Formula, System, Theory, Remark, Result
"hydroxylated α-Al2O3(0001), with 15.3 bridging OH per nm²", "Ga atom (bonded to 3 N, and to O of the surface) of intact adsorbed Ga(NMe2)3, coverage 0.73 per nm²", r²SCAN+rVV10, -, shortest Ga–N bond length 1.90 angstrom; max. Ga-N bond distance 1.92 angstrom; adsorbate–surface Ga–O bond length 2.04 angstrom; height above the topmost non-hydrogen atom of the adsorbate-free surface 2.2 angstrom
bare GaN(10-10) surface, "surface Ga atom (bonded to 3 N, and to Cl of the adsorbate; 0.2 Å below the adsorbate-free surface's top heavy atom; one of 3 alike) beside reacted Si2Cl6 (split into Cl4Si2 (on Ga and N) and 2 × Cl (on Ga)), coverage 1.01 per nm²", r²SCAN+rVV10, other products may be lower, shortest Ga–N bond length 1.82 angstrom; max. Ga-N bond distance 1.94 angstrom; Ga(surface)-Cl(adsorbate) bond distance 2.46 angstrom